Calculated properties

| Crystal | Theory | Remark | Result |
|---|---|---|---|
| C-B glass (42 at.% B, balance C, ρ = 1.859 g/cm³) | r2SCAN+rVV10 | a learned potential made the glass | elastic modulus 188 GPa; mean coordination number 3.37; mean nearest-neighbour bond distance 1.563 angstrom; formation energy 0.442 eV/atom; calculated pressure -4.7 GPa |
| amorphous Bi50Ta35Zr15 oxide | r2SCAN with HSE06's shift | a learned potential made the glass | calculated band gap energy by the Tauc method 3.99 eV; refractive index at 633 nm 2.259 |
| SiN0.075 glass (ρ = 2.336 g/cm³) | r2SCAN+rVV10 | a learned potential made the glass | elastic modulus 121 GPa; mean nearest-neighbour bond distance 2.302 angstrom; formation energy 0.142 eV/atom; calculated pressure -0.60 GPa |
| B-C-N glass (35 at.% C and 10 at.% N, balance B, ρ = 3.082 g/cm³) | r2SCAN meta-GGA | a learned potential made the glass | static dielectric constant ε0 14.0 |
| Se-Te-As glass (32 at.% Te and 16 at.% As, balance Se) | r2SCAN+rVV10 | a learned potential made the glass | mass density (ρ) 4.926 g cm⁻³; elastic modulus 16.1 GPa; mean coordination number 2.27; mean nearest-neighbour bond distance 2.545 angstrom; formation energy 0.0523 eV/atom |
| Se-Ga-Ge glass (26 at.% Ga and 20 at.% Ge, balance Se) | r2SCAN meta-GGA | a learned potential made the glass | static dielectric constant ε0 15.4 |
| amorphous Ta50Te50 oxide | r2SCAN with HSE06's shift | a learned potential made the glass | calculated band gap energy by the Tauc method 3.95 eV; refractive index at 633 nm 2.160 |
| lanthanum titanium zirconium silicon oxide glass (Ti/(La+Ti+Zr+Si) = 0.25, Zr/(La+Ti+Zr+Si) = 0.1, Si/(La+Ti+Zr+Si) = 0.05) | r2SCAN meta-GGA | a learned potential made the glass | static dielectric constant ε0 23.6 |
| tin gallium oxide glass (Ga/(Sn+Ga) = 0.35) | r2SCAN+rVV10 | a learned potential made the glass | mass density (ρ) 6.268 g cm⁻³; elastic modulus 132 GPa; average number of nearest neighbors per cation 5.45; mean nearest-neighbour bond distance 2.018 angstrom; formation energy -1.82 eV/atom |
| amorphous Al46Ca25Sr22Si7 oxynitride with 35% N | r2SCAN with HSE06's shift | a learned potential made the glass | calculated band gap energy by the Tauc method 3.62 eV; refractive index at 633 nm 1.871 |
| amorphous Ga51Si30W19 oxide | r2SCAN with HSE06's shift | a learned potential made the glass | calculated band gap energy by the Tauc method 4.54 eV; refractive index at 633 nm 1.721 |
| Ge-S-As glass (31 at.% S and 19 at.% As, balance Ge) | r2SCAN with HSE06's shift | a learned potential made the glass; this method failed a lab check: Tauc gap, between like materials | calculated band gap energy by the Tauc method 0.657 eV |
| SiB0.682C2.273N0.591 glass (ρ = 3.073 g/cm³) | r2SCAN meta-GGA | a learned potential made the glass | static dielectric constant ε0 11.9 |
| strontium silicon aluminum oxide glass (Si/(Sr+Si+Al) = 0.26, Al/(Sr+Si+Al) = 0.24) | a learned potential | - | mass density (ρ) 3.657 g cm⁻³; number density 65.79 atoms/nm³; coordination number averaged over all cations 5.402 |
| tantalum tellurium oxide glass (Te/(Ta+Te) = 0.45) | r2SCAN meta-GGA | a learned potential made the glass | static dielectric constant ε0 19.5 |
| silicon potassium sodium oxide glass (K/(Si+K+Na) = 0.26, Na/(Si+K+Na) = 0.24) | r2SCAN meta-GGA | a learned potential made the glass | static dielectric constant ε0 6.52 |